When the conversion of adsorbed CH₂CH and adsorbed oxygen into adsorbed CH₂C and adsorbed OH on Ir(100) is calculated with optB88-vdW//rev-vdW-DF2 (remark: not checked against measurements), the reaction energy with each species adsorbed separately is -0.24 eV.